Calculated properties

With PBE, we obtain for bismuth on the hafnium site (Bi_Hf) in HfZrTiN3 [No. 156] (1 in 4) a density of states within about 0.4 eV of the Fermi level of 0.337 states/eV per atom. Calculations on the (010) surface of Ta2AsP [Imm2] (8.4 Å film) with LDA yield a density of states within about 0.2 eV of the Fermi level of 0.640 states/eV per atom. With optB88-vdW, we obtain for antimony on the tungsten site (Sb_W) in MoWS4 [No. 164] (1 in 8) a largest spin moment on one atom of 0.174 μB. With LDA, we obtain for the (111) surface of nickel (Ni) [No. 225] (5.9 Å film) a density of states within about 0.2 eV of the Fermi level of 1.908 states/eV per atom, a spin polarisation near the Fermi level of -81.69 % and a largest spin moment on one atom of 0.660 μB. With PET-MAD-S 1.6 (machine-learned potential), we obtain for Al2BN3 [Amm2] (remark: doubtful: it includes the strain energy of another functional's geometry) an energy of mixing from BN and AlN in the P-6m2 structure of 112.4 meV/atom. Calculations on the (001) surface of Y5Ru2 [No. 15] (3.6 Å film) with PBEsol yield a density of states within about 0.2 eV of the Fermi level of 0.873 states/eV per atom. Calculations on cobalt metavanadate (CoV2O6) [No. 12] with PBEsol yield a calculated gap between filled and empty levels of 0.000 eV. With PBEsol, we obtain for the (0001) surface of SiSn [No. 187] (7.0 Å film, hydrogen-capped) an ionization energy of 4.54 eV. Calculations on the (11-20) surface of CuAl2SiN4 [No. 187] (4.7 Å film) with PBEsol yield a calculated band gap of 0.00 eV. Calculations on BiPTa2O4S4 [No. 8] with PBE+D3(BJ) yield a hole mass (harmonic mean over directions) of 1.338 m_e. Calculations on Ti6SeS5 [No. 187] with PBEsol yield a lattice constant a of 3.231 Å and a lattice constant c of 19.42 Å. Calculations on a 2D form of BiSbSe3 [No. 160] (3 layers) with r2SCAN yield a calculated band gap of 0.41 eV.